G0W0+BSE predicts that Bi2SiN2O2 (space group P-3m1) has a binding energy of the lowest zero-momentum exciton of 0.286 eV.
AM05 gives Au2GeHgS3Se (space group Cm) (remark: doubtful: the gap is so narrow that the bands may be inverted) an effective mass of electrons of 0.33 m_0.
DFT-r2SCAN gives ordered MgP0.5Sb1.5 (space group Cmc21) an elastic Debye temperature θD of 205.9 K.
DFT-PBEsol predicts that AlCoIrNi (space group Pmmm) has a computed bandgap of 0.00 eV.
LAK predicts that Al3P2As (space group C2/c) (remark: doubtful: it includes the strain energy of another functional's geometry) has a total-energy difference E − E(ordered Immm) of 1.698 meV per atom.
DFT-PBEsol gives AsLi3Se4 (space group P-43m) a minimum optical phonon frequency ω_min at the Γ point (imaginary modes negative) of 57.68 1/cm.
TPSS gives VBO3 (vanadium(III) borate) (space group R-3) (remark: not the ground state) an effective mass of electrons of 3.62 m_0.
revTPSS gives La3N2Pb (space group I4/mmm) an electronic DOS in a window of about ±0.2 eV centered on the Fermi energy of 0.581 states/eV per atom.